Crystal, Space group, Case, Method, Remark, Result, measured
24R-SiC, -, +1.5% uniaxial strain along [11-20], DFT (PBE), -, calculated Eg^dir 2.808 eV, "unstrained SiC (cubic, F-43m): smallest direct gap = 6.0 eV (300 K)"
B2 CaTl, -, +1.12% shear strain between [001] and [110], DFT-LDA, without LO-TO splitting, highest optical phonon frequency at Γ 143 cm⁻¹, -
scandium bismuth gallium oxide ScBi2GaO6, #148, -2% biaxial strain in the (0001) plane, DFT (PBEsol), doubtful, mh* (harmonic average over directions) 1.608 mₑ, -
Mg7Al, P-6m2, -, DFT (PBEsol), -, theoretical density 1.898 g/cm³; mean distance to the closest neighbouring atom 3.088 Å, -